DFT results

formula  space group  method  result
Li8TeCl6  Fm-3m  r²SCAN+rVV10  density 2.16 g/cm³; energy above competing phases 200 meV/atom; cohesive energy 3.29 eV/atom
tin oxide Sn₃O₂  P2₁  r²SCAN+rVV10  density 6.16 g/cm³; cohesive energy 4.32 eV/atom; states at Fermi level 0.007 per eV per atom